Calculated properties

| compound | case | method | remark | result |
|---|---|---|---|---|
| InGaZnO4 in a low-density amorphous state at 4.75 g/cm³ | O atom (bonded to 1 Ga and 2 Zn; 3.84 Å from the defect) at interstitial H (charge -1; as a hydroxyl; nearest metals Zn at 2.4 Å, Zn at 2.4 Å, Zn at 2.5 Å, Zn at 2.5 Å and Ga at 2.6 Å) | r²SCAN | not checked against measurements; a learned potential made the glass; it may ionize in a larger cell; metals trap two of the electrons, and in HSE06 such forms are almost never as stable as charge +1; without the cell's charged background, about 0.2 eV higher per unit of positive charge; with the core hole its sign may differ | initial-state O 1s core-level shift (CLS) from the mean O binding energy in the defect-free film 0.60 eV; defect-induced initial-state shift in the O 1s binding energy of the same atom 0.02 eV |
| Ir_4 on α-cristobalite SiO2(101) with 4.9 F/nm² | lowest form found, unreacted with the surface | r²SCAN+rVV10 | this method missed its lab check; an atom lies within the surface; rests on an intact structure that is metastable against reacting with the surface | energy gain per atom on clustering of isolated adatoms (positive if clustering is favourable) 2.75 eV; detachment energy of one atom to an isolated adatom 4.15 eV |